Cr1 Ir5 (space group P-62m) by RPA@PBEsol (remark: doubtful: it includes the strain energy of another functional's geometry) => formation energy from the elements -0.1 eV per atom
As2 Mg2 Sr1 (space group P-3m1), +4.5% uniaxial strain along [0001] by DFT (PBEsol) => E_strain 11.89 meV atom⁻¹, uniaxial normal stress (compression negative) 3.466 GPa
Na2Bi2O2SSe (space group P4mm) by r2SCAN+D3(BJ) => electron effective mass m* 0.26 m₀
Ag1 Nb5 (space group Cmmm), on the lattice of Nb5Cu by HSE06 hybrid DFT (remark: without LO-TO splitting) => highest Γ-point phonon frequency 254 cm-1
ordered Si0.5Ge0.5 (space group P63mc) by TM => calculated direct band gap 0.849 eV
Ga1 In2 Te3 (space group P-3m1) by DFT (PBEsol) => density of states within about 0.2 eV of the Fermi energy 0.386 states/eV per atom, free-carrier plasma energy averaged over all directions 5.882 eV, ωp (basal plane) 5.896 eV, direction-averaged resistivity scaling figure of merit (ρ0λ) 14.09 10⁻¹⁶ Ω m², in-plane ρ0 × λ (⊥ c) 13.87 10⁻¹⁶ Ω m², ρ0λ along c 14.55 10⁻¹⁶ Ω m²
BaPdZn2Ga (space group Imm2), at 2 GPa by DFT (PBEsol) (remark: without LO-TO splitting) => highest Γ-point phonon frequency 202 cm-1
C1 Ga1 Hf1 Ta1 (space group P-3m1), +0.5% biaxial strain in the (11-20) plane by PET-MAD-S 1.6 (machine-learned potential) => E_strain 0.692 meV atom⁻¹, average in-plane stress (tensile positive) 1.547 GPa